DFT results

TaWSe4 [Pmma, no. 51], free-standing 2D crystal, number of layers: 1; LDA (remark: doubtful: it includes the strain energy of another functional's geometry); enthalpy of formation -0.58 eV/atom
Co11Pb5 [Pm-3m]; SevenNet-0 (machine-learned potential); enthalpy of formation 0.48 eV/atom
TlHgInBrCl5 [P1, no. 1]; SevenNet-l3i5 (machine-learned potential); enthalpy of formation -0.94 eV/atom
MgCuP [P-62m]; r2SCAN; enthalpy of formation -0.50 eV/atom